Simulation summary

double perovskite Ba2O6TaY in Fm-3m, +2% strain along [110], no Poisson relaxation; PET-OMat-S (machine-learned potential); energy difference ΔE with respect to the unstrained lattice: 4.443 meV atom⁻¹; σ (uniaxial, tension positive): 4.503 GPa
S2SeZn3 in I-4m2; Stillinger-Weber (force field); frequency of the lowest Γ-point optical mode (negative values denote imaginary frequencies): 102.8 cm⁻¹